Calculated properties

We ran HSE12s on a (010) film of CaIr2B2 (t ≈ 9 Å, outermost Ca atoms replaced with Mg) and found that its calculated band gap is 0.00 eV.